First-principles data

gas-phase reaction Hf(CH3O)(MeCp)2(CH3) + Si(NH2)4 → Hf(NHSi(NH2)3)(MeCp)2(CH3) + CH3OH, second reactant: a molecular model of an amino group; surface modeled: silicon nitride by ωB97X-D3(BJ) => Hf-O distance (reacting bond in the first reactant) 1.95 Å, Hf-O Mayer bond order (reacting bond in the first reactant) 1.03, Hirshfeld charge on the Hf in the first reactant 0.56 e, H-N distance (reacting bond in the second reactant) 1.01 Å, H-N Mayer bond order (reacting bond in the second reactant) 0.95
cleavage of hydrogen from surface-bound CH2N, with HCN and H both staying adsorbed, on tetragonal WSi2(112) terminated by silicon by harmonic transition-state theory on rev-vdW-DF2 (remark: this method missed its lab check on barriers; the surface itself rearranges; the barrier may be too low, as DFT didn't follow the whole path) => log10 of the backward rate constant in s⁻¹ (300 °C, per site at unit coverages) 3.8